Computed values

Compound	Case	Method	Remark	E_t − E_v (+3/+2), a-InGaZnO4 [eV]
N_O near the a-SiO2/a-InGaZnO4 interface (model 2)	1.5 Å deep in a-InGaZnO4, measured from interface 1	TASK	one site in one model; a metastable level in HSE06; the glass itself may hold the carrier; an unsure charge correction; the same calculation in HSE06 missed its lab check	0.61